Computed values

ZnSnO3 (zinc metastannate) [C2] by r²SCAN (remark: doubtful) -> directional harmonic mean hole mass ⟨1/m_h*⟩⁻¹ 1.486 m_e